First-principles data

According to WC, KYS2 in R-3m (remark: without LO-TO splitting) has a top optical phonon of 273 cm⁻¹.